Calculated properties

[HSE] diamond cubic Si, defect pair of a substitutional Ag atom and an interstitial H atom, charge +1, spin 1/2, about C1 symmetry, nucleus: Si with 3 Si at 2.31 to 2.38 Å and 1 Ag at 2.40 Å, 4.16 Å from the atom with the most spin: local spin population from Voronoi analysis = 0.096 electrons, PAW-sphere s spin population of the atom = 0.003 electrons, p-projected spin magnetization within the atom's PAW sphere = 0.037 electrons, atomic d spin population ρd (PAW sphere) = 0.002 electrons
[PBEsol on HSE06 geometries] monoclinic HfO2 (P21/c, No. 14), interstitial Co atom, charge 0, spin 1/2, about C1 symmetry, nucleus: Hf with 7 O at 2.04 to 2.25 Å, 4.88 Å from the atom with the most spin: local spin population from Voronoi analysis = -0.003 electrons
[r²SCAN on HSE06 geometries] 4H-SiC, substitutional B on the Si site, 4H polytype, charge 0, spin 1/2, on the hexagonal site of Si, about Cs symmetry, nucleus: C with 3 Si at 1.86 Å, with the most spin: local spin population from Voronoi analysis = 0.555 electrons
[HSE] alpha-quartz SiO2, defect pair of substitutional Al on the Si site and an interstitial Cu atom, charge +1, spin 1/2, about C1 symmetry, nucleus: Cu with 3 O at 1.86 to 1.99 Å, part of the defect and with the most spin: local spin population from Voronoi analysis = 0.765 electrons, PAW-sphere s spin population of the atom = 0.016 electrons, p-projected spin magnetization within the atom's PAW sphere = 0.003 electrons, atomic d spin population ρd (PAW sphere) = 0.745 electrons
[r²SCAN on HSE06 geometries] beta-Si3N4 (P63/m), Fe on Si's site, charge -2, spin 2, about Cs symmetry, nucleus: Si with 4 N at 1.65 to 1.76 Å, 3.02 Å from the atom with the most spin, mean of 2 alike: local spin population from Voronoi analysis = 0.006 electrons